| Crystal | Space group | Case | Functional | Remark | Result |
|---|---|---|---|---|---|
| MFM capacitor at V = 0 (film: Pca21 ZrO2 (111), both electrodes: Ti (0001)) | - | 6 cation planes thick, hcp Ti strained to fit the film, single domain, polarization counted from cubic fluorite | LDA on r2SCAN+rVV10 geometries | the same calculation in r2SCAN+rVV10 missed its lab check; the electrode is strained by up to 7.4%; an electrode reconstructed; an interface reacted; includes any change in the interface's bonding | change in the electron barrier on polarization switching (pointing away from the electrode minus toward it) -0.08 eV |
| bare Ru(0001) | - | reaction MoO2Cl2 → MoO2Cl* + Cl*, 1.01 nm² cell, gas at 10 Pa | transition-state theory on optB88-vdW//r2SCAN+rVV10 | r2SCAN+rVV10 missed its lab check on sticking probabilities; an upper limit; no saddle was found; the adsorbed molecule has a nearly broken bond | log10 of the net rate per site in s⁻¹, ignoring competing reactions (150 °C) 4.3; log10 of the net rate per site in s⁻¹, ignoring competing reactions (250 °C) 4.2; log10 of the net rate per site in s⁻¹, ignoring competing reactions (350 °C) 4.2; log10 of the net rate per site in s⁻¹, ignoring competing reactions (450 °C) 4.1 |
| a shorted capacitor of wurtzite GaN (0001) between W(110) electrodes | - | 8 cation planes thick, bcc W strained to fit the film, single domain | LDA on r2SCAN+rVV10 geometries | not checked against measurements; an interface reacted; a band edge is near the Fermi level in r2SCAN+rVV10, so carriers may spill into the film | out-of-plane electric field in the film (negative if it opposes the polarization) 5.2 MV/cm |
| gaseous trimethylarsine (AsMe3) | - | C atom (bonded to 3 H and As; one of 3 alike), isolated molecule | RPBE ΔSCF on r2SCAN+rVV10 geometries | its lab check passed, but lacked some of these elements | core-level C 1s binding energy (from the vacuum level, calibrated to one measured line) 290.03 eV; core-level C 1s binding-energy shift (relative to C bonded to 4 H in gaseous CH4) -0.81 eV |
| the aqueous cleavage of the Ge-O bond of Ge(OH)2F-OSiH3 (a cluster model of SiGe's oxide) by HF | - | 3 further explicit waters, etchant at 1 mol/L, associative path | ωB97M-V/SMD//B3LYP-D4 | this method missed its lab check | Gibbs energy barrier at 25 °C (largest rise from the reactants or any minimum reached first) 28.2 kJ/mol; log10 of the Eyring rate per bond in s⁻¹ (25 °C, 1 mol/L of etchant) 7.9; log10 of the second-order Eyring rate constant per bond in L mol⁻¹ s⁻¹ (25 °C, dilute limit) 8.1 |
| (0001) surface of β-Si3N4 covered with NH2 (6.0 nm⁻²) and NH (6.0 nm⁻²) | - | reaction N-H* + SiH2(NHtBu)2 → N-SiH(NHtBu)2* + H2 (first ligand exchange), lateral cell size 1.50 nm² | RPBE//r2SCAN+rVV10 | r2SCAN+rVV10 missed its lab check on barriers; a higher saddle may lie on the way | activation barrier (from the adsorbed state) 1.74 eV; transition-state energy (relative to the separated reactants) 2.10 eV; reverse barrier (from the adsorbed products) 1.79 eV; overall barrier (largest rise from any state to a later one, desorption included) 2.10 eV |
| gaseous TaCl3(OiPr)⁻ | - | singlet, anion of: trichloro(isopropoxo)tantalum | PBE0-D3(BJ)//ωB97X-D3(BJ) | - | electronic energy of the triplet relative to the singlet 0.09 eV |
| acac-release step BH2OC(CH3)(CHC(CH3)(O))* ⟶ acac* + BH2* at the Ni(111) surface | - | acac: acetylacetonate | optB88-vdW//rev-vdW-DF2 | not checked against measurements | reaction energy (each species adsorbed separately) 0.28 eV |
| B3-type Al0.83Sc0.17N with Lu at 16.7% cation-site occupancy | - | unstressed, disorder represented by a single Al32Sc8Lu8N48 quasirandom cell | r2SCAN+rVV10 | not checked against measurements | lattice constant a 4.569 Å |
| fcc Pb | - | crystal structure from r2SCAN | r2SCAN + Boltzmann transport with a constant mean free path | this method missed its lab check; the mean Hall coefficient's sign depends on the scattering that is assumed; the bands' parts of the mean Hall coefficient nearly cancel, so unequal scattering could change even its sign | ordinary weak-field Hall coefficient at 295 K (negative if electron-like) -0.298 ×10⁻¹⁰ m³/C |
| a Ga dangling bond (backed by three N) near the interface of Si3N4 on the polar faces of GaN | - | 0.6 Å into the GaN from interface 1, the Ga face, (0001), of GaN against Si3N4, total charge 0, reaction: Ga• + H2 → Ga-H + H | DFT-r2SCAN | one path at one site in one model; the released atom ends up bonded, not free; an end point may not be fully relaxed; not checked against measurements | energy of the final state relative to the neutral dangling bond alone and H2 in the gas 1.07 eV; reaction energy from separated reactants to separated products 1.13 eV |
| Cu3Al | Pmmn | Cu-Al divacancy, with the a axis shorter than b | RPBE + transition-state theory with r2SCAN vibrations | the same calculation in r2SCAN missed its lab check on diffusion in compounds; its lowest form is 2 × Cu vacancy plus Cu on Al's site; a lower path may exist | log10 of the defect's own diffusion coefficient in cm²/s at 300 °C (along a) -9.2 |